Computed values

r2SCAN run on body-centered cubic gold finished: mass per unit volume = 18.56 g cm⁻³, energy above the convex hull of competing phases = 20 meV atom⁻¹, cohesive energy per atom = 3.40 eV per atom, density of states at the Fermi level = 0.27 per eV per atom [experimental value: Au (Fm-3m): cohesive energy 3.81 eV per atom (0 K); Au (fc cubic, Fm-3m): density 19.3 g/cm³ (293 K)]
r2SCAN run on Y4Ba4K8Se11SI3Br (P2_1/m) finished: mass per unit volume = 4.04 g cm⁻³, energy above the convex hull of competing phases = 60 meV atom⁻¹, cohesive energy per atom = 4.12 eV per atom
r2SCAN run on Ni20Ti3P6 (R3m) finished: mass per unit volume = 7.49 g cm⁻³, energy above the convex hull of competing phases = 60 meV atom⁻¹, cohesive energy per atom = 4.88 eV per atom, density of states at the Fermi level = 0.66 per eV per atom
r2SCAN run on Li3OF (R-3c) finished: mass per unit volume = 2.04 g cm⁻³, energy above the convex hull of competing phases = 88 meV atom⁻¹, cohesive energy per atom = 4.06 eV per atom
r2SCAN run on Sc4HO3 (Pm-3m) finished: mass per unit volume = 4.28 g cm⁻³, energy above the convex hull of competing phases = 143 meV atom⁻¹, cohesive energy per atom = 5.78 eV per atom, density of states at the Fermi level = 0.41 per eV per atom
PBEsol run on Zn5La2Si3 (P4mm) finished: mass per unit volume = 6.33 g cm⁻³, energy above the convex hull of competing phases = 2 meV atom⁻¹, density of states at the Fermi level = 0.22 per eV per atom
r2SCAN run on UKS3 (I4/mcm) finished: mass per unit volume = 4.55 g cm⁻³, energy above the convex hull of competing phases = 6 meV atom⁻¹, cohesive energy per atom = 4.67 eV per atom
r2SCAN run on Sn2ZnCl6 (P1) finished: mass per unit volume = 3.14 g cm⁻³, energy above the convex hull of competing phases = 39 meV atom⁻¹, cohesive energy per atom = 2.94 eV per atom
r2SCAN+rVV10 run on BiCdNaCs2Te (Pmc2_1) finished: mass per unit volume = 5.44 g cm⁻³, energy above the convex hull of competing phases = 174 meV atom⁻¹, cohesive energy per atom = 2.18 eV per atom
r2SCAN run on GaBa2LiP2S (I-4m2) finished: mass per unit volume = 4.54 g cm⁻³, energy above the convex hull of competing phases = 62 meV atom⁻¹, cohesive energy per atom = 3.92 eV per atom
r2SCAN run on Ba2YBiO6 (R-3) finished: mass per unit volume = 7.00 g cm⁻³, cohesive energy per atom = 5.43 eV per atom
r2SCAN run on Cd6Nd2Se9 (P-31m) finished: mass per unit volume = 5.49 g cm⁻³, energy above the convex hull of competing phases = 45 meV atom⁻¹